DFT results

tetragonal In3GaAs4 (#115) was studied in DFT-PBEsol, where its lowest optical phonon at the zone centre (negative if imaginary) equals 45.14 cm⁻¹.
Within DFT (r2SCAN), triclinic BaCu2GeS3Se (#1) (+1% equibiaxial strain in (100)) is found to have a lattice constant a of 6.176 Å, a lattice constant b of 6.327 Å, a lattice constant c of 6.352 Å, a density of 4.564 g/cm³, a mean distance to the nearest neighbour of 2.390 Å and a shortest distance from S to its first shell of neighbours of 2.228 Å.